First-principles data

scalar-relativistic Hartree-Fock run on an isolated pair of neutral Lu and Pt atoms, lowest electronic state found, classical scattering by the repulsive part of the potential, by centre-of-mass energy (remark: not checked against measurements) finished: σMT(E = 100 eV) = 5.19 Å², σMT(E = 300 eV) = 3.51 Å², σMT(E = 1000 eV) = 2.14 Å², σMT(E = 3000 eV) = 1.27 Å²
scalar-relativistic ωB97M-V run on an isolated pair of neutral Nb and Rh atoms, lowest electronic state found, classical scattering by the repulsive part of the potential, by centre-of-mass energy (remark: not checked against measurements) finished: σMT(E = 100 eV) = 4.43 Å², σMT(E = 300 eV) = 2.98 Å², σMT(E = 1000 eV) = 1.76 Å², σMT(E = 3000 eV) = 0.942 Å²
scalar-relativistic LDA run on neutral Si atom interacting with a neutral Sn atom in vacuum, lowest-lying state found, classical elastic scattering, repulsive part of the interaction, vs. relative kinetic energy (remark: not checked against measurements; the basis may hold a barely bound electron too tightly) finished: σMT(E = 3000 eV) = 0.581 Å²
scalar-relativistic LDA run on neutral H atom interacting with a neutral K atom in vacuum, lowest-lying state found, classical elastic scattering, repulsive part of the interaction, vs. relative kinetic energy (remark: not checked against measurements) finished: σMT(E = 100 eV) = 0.826 Å², σMT(E = 300 eV) = 0.342 Å², σMT(E = 1000 eV) = 0.0965 Å², σMT(E = 3000 eV) = 0.0251 Å²
scalar-relativistic ωB97M-V run on neutral Au atom interacting with a neutral Pb atom in vacuum, lowest-lying state found, classical elastic scattering, repulsive part of the interaction, vs. relative kinetic energy (remark: not checked against measurements) finished: σMT(E = 100 eV) = 6.23 Å², σMT(E = 300 eV) = 4.16 Å², σMT(E = 1000 eV) = 2.45 Å², σMT(E = 3000 eV) = 1.41 Å²
scalar-relativistic r2SCAN run on an isolated pair of neutral Sb and Tl atoms, lowest electronic state found, classical scattering by the repulsive part of the potential, by centre-of-mass energy (remark: not checked against measurements) finished: σMT(E = 100 eV) = 5.87 Å², σMT(E = 300 eV) = 3.92 Å², σMT(E = 1000 eV) = 2.29 Å², σMT(E = 3000 eV) = 1.28 Å²
scalar-relativistic Hartree-Fock run on an isolated pair of neutral H and Cd atoms, lowest electronic state found, classical scattering by the repulsive part of the potential, by centre-of-mass energy (remark: not checked against measurements) finished: σMT(E = 100 eV) = 1.08 Å², σMT(E = 300 eV) = 0.523 Å², σMT(E = 1000 eV) = 0.192 Å², σMT(E = 3000 eV) = 0.0614 Å²
scalar-relativistic LDA run on neutral Na atom interacting with a neutral Bi atom in vacuum, lowest-lying state found, classical elastic scattering, repulsive part of the interaction, vs. relative kinetic energy (remark: not checked against measurements) finished: σMT(E = 100 eV) = 3.95 Å², σMT(E = 300 eV) = 2.41 Å², σMT(E = 1000 eV) = 1.23 Å², σMT(E = 3000 eV) = 0.610 Å²